Simulation summary

r2SCAN predicts that FrLaNb₂O₇ in P4/mmm has an electrons per atom (filled shells, O 2p) of 4.9 and a band centre from the valence band top (filled shells, O 2p) of -2.32 eV. r2SCAN predicts that MgPt3Zn2 in Cmmm has a plasma frequency of 6.75 eV, a rms Fermi velocity of 10.8 ×10⁵ m/s, a resistivity times mean free path of 12.2 ×10⁻¹⁶ Ω m², a lowest plasma frequency of 6.20 eV, a highest plasma frequency of 7.66 eV and a resistivity times mean free path along best axis of 9.66 ×10⁻¹⁶ Ω m². r2SCAN gives CsKBiO₃ in C2/c a plasma frequency of 1.17 eV, a rms Fermi velocity of 2.53 ×10⁵ m/s, a resistivity times mean free path of 98.2 ×10⁻¹⁶ Ω m², a lowest plasma frequency of 0.17 eV, a highest plasma frequency of 2.01 eV and a resistivity times mean free path along best axis of 33.6 ×10⁻¹⁶ Ω m². r2SCAN gives Zr₂VS₄ in C2/m a net moment of 0.00 μB per atom. r2SCAN gives orthorhombic copper germanate in Pmma a hole mass (along b) of 2.3 m_e, a hole mass (along c) of 6.2 m_e and a hole mass (along a) of 17 m_e. r2SCAN predicts that ZrNiPdAl5 in I4mm has a unscreened plasma energy of free electrons of 3.90 eV, a least unscreened plasma energy over polarisations of 2.58 eV, a lowest plasmon of 17.12 eV, a sunlight absorbed by an opaque piece of 45 %, a daylight through a 10 nm film of 22 % and a width of hyperbolic range of 0.00 eV. r2SCAN gives Cs₂Na(CO₃)₂ in R3̄m a mean spins with what they induce (O) of 0.17 μB. r2SCAN+rVV10 predicts that Sc₄ZrSb₅ in Immm has a shear modulus of 45.1 GPa, a Young's modulus of 113 GPa, a Poisson ratio of 0.26, a density of 5.85 g/cm³, a hydrostatic bulk modulus of 78.1 GPa and a universal anisotropy index of 1.2. r2SCAN+U shifted to the HSE06 gap predicts that Mg₃₀CoTiO₃₂ in P4/mmm has a refractive index at 589 nm (across c) of 1.76 and a refractive index at 589 nm (along c) of 1.85. r2SCAN+rVV10 predicts that RhIn₆Sb₂ in P6̄2m has an electrons per atom (filled shells, Rh 4d) of 8.5, a band centre from the Fermi level (filled shells, Rh 4d) of -2.52 eV, an electrons per atom (filled shells, In 5s) of 1.3, a band centre from the Fermi level (filled shells, In 5s) of -4.92 eV, an electrons per atom (filled shells, In 5p) of 1.7 and a band centre from the Fermi level (filled shells, In 5p) of -4.04 eV. r2SCAN gives K₂RhAgH₆ in P3̄m1 a mean electron mass of 0.66 electron masses. r2SCAN predicts that Sc₂Hf₃NbN₆ in C2/m has a plasma frequency of 4.48 eV, a rms Fermi velocity of 5.99 ×10⁵ m/s, a resistivity times mean free path of 15.6 ×10⁻¹⁶ Ω m², a lowest plasma frequency of 3.29 eV, a highest plasma frequency of 5.75 eV and a resistivity times mean free path along best axis of 10.0 ×10⁻¹⁶ Ω m². r2SCAN gives Na2Ag2HfSe4 in C2/m a mean electron mass of 0.53 electron masses. r2SCAN gives VWMn4 in F-43m a magnetisation of 0.17 T and a spin polarisation at Fermi level of 14 %. r2SCAN+rVV10 shifted to the HSE06 gap predicts that Au(O₂)Cl in C2/c has a refractive index at long wavelengths of 2.55, an electronic permittivity of 6.51, a refractive index at 589 nm of 2.97, a birefringence at long wavelengths of 0.382, a birefringence at 589 nm of 1.387 and an onset of direct absorption at 1 per μm of 1.12 eV. r2SCAN gives MgB₂O₄ (magnesium metaborate) in Pbcn a mean Bader charge (Mg) of 1.78 e, a mean Bader charge (B) of 2.43 e and a mean Bader charge (O) of -1.66 e.